First-principles data

Formula & Space group & Case & Theory & Electron mobility in the photodiode [cm2/V·s] & Hole mobility in the photodiode [cm2/V·s] \\
\hline
tetragonal AlCa$_2$O$_3$Br & P4/nmm & wavelength: 150, thickness: 2000, diameter: 50, bias: 3, gap: HSE06, bands: semilocal & AMSET (on r2SCAN's bands) & 13.2 & 10.1 \\
defect chalcopyrite zinc indium telluride & - & - & AMSET (on r2SCAN's bands) & 448.9 & 67.7 \\
Ag2Ga2TeS3 & C2 & - & AMSET (on HSE06's bands) & 300.9 & 36.9 \\
tetragonal ZnBeSi$_2$P$_4$ & I-4 & - & AMSET (on HSE06's bands) & 821.7 & 421.1 \\
orthorhombic SnZrTe$_4$ & Cmc2$_1$ & - & AMSET (on HSE06's bands) & 123.1 & 156.6 \\
orthorhombic BeSiAsP & I2$_1$2$_1$2$_1$ & wavelength: 940, thickness: 600, diameter: 5, bias: 1.2, gap: HSE06, bands: hse06 & AMSET (on HSE06's bands) & 1165.3 & 763.5 \\
monoclinic WPb$_2$O$_5$ & P2$_1$/c & - & AMSET (on r2SCAN's bands) & 2.7 & 4.0 \\
cubic calcium polonide & Fm-3m & - & AMSET (on r2SCAN's bands) & 58.3 & 73.4 \\
tetragonal ordered Mg$_{0.2}$Zn$_{0.8}$Te & I-4 & wavelength: 213, thickness: 1200, diameter: 40, bias: 3, gap: HSE06, bands: semilocal & AMSET (on r2SCAN's bands) & 473.4 & 58.7 \\
orthorhombic CuYBaS$_3$ & Cmcm & - & AMSET (on r2SCAN's bands) & 23.7 & 10.5 \\
NaBaTeF & P4/nmm & - & AMSET (on r2SCAN's bands) & 6.3 & 5.3 \\
defect chalcopyrite cadmium aluminum sulfide & - & - & AMSET (on r2SCAN's bands) & 95.2 & 2.6 \\